Computed values

compound; symmetry; system; functional; remark; result
Al3Zr; I4/mmm; Ru-on-Zr substitution (RuZr), D0_23 structure; DFT (r2SCAN); not checked against measurements; "formation energy relative to that of Ru's most stable site (extreme Al-rich limit, where a native defect costs no energy) 0.00 eV; formation energy relative to that of Ru's most stable site (extreme Zr-rich limit, where a native defect costs no energy) 2.02 eV; formation energy relative to that of Ru's most stable site (chemical potentials midway between their two extremes) 0.15 eV"
Al3Ti; I4/mmm; Ru-on-Al substitution (RuAl), Al sublattice 4d, Strukturbericht D0_22; RPBE; not checked against measurements; "formation energy relative to that of Ru's most stable site (extreme Al-rich limit, where a native defect costs no energy) 2.31 eV; formation energy relative to that of Ru's most stable site (extreme Ti-rich limit, where a native defect costs no energy) 0.00 eV; formation energy relative to that of Ru's most stable site (chemical potentials midway between their two extremes) 1.11 eV"